DFT results

Q: What does r2SCAN+rVV10 give for a surface Ga atom (bonded to 4 O; 4.7 Å below the adsorbate-free surface's top heavy atom) beside the adsorbed product of the step O-H* + O-AlMeCl* → (O)2AlCl* + CH4 (earlier: AlMe2Cl monomer binds at O-H and loses Me as CH4) on OH-terminated amorphous InGaZnO4 (6.9 OH nm⁻²) (at a coverage of 0.86/nm²) (remark: one small patch, and a learned potential made the glass; the surface is metastable, as it has a lower form; the product may have lower forms)?
A: The shortest bond length Ga-O is 1.84 Å and the longest bond length Ga-O is 1.87 Å.